| crystal | space group | functional | remark | energy difference ΔE with respect to the Cmcm arrangement having 56% dissimilar-atom pairs [meV atom⁻¹] |
|---|---|---|---|---|
| Ti₃Ag₃Au | No. 65 | DFT (r2SCAN) | doubtful: it includes the strain energy of another functional's geometry | -6.330 |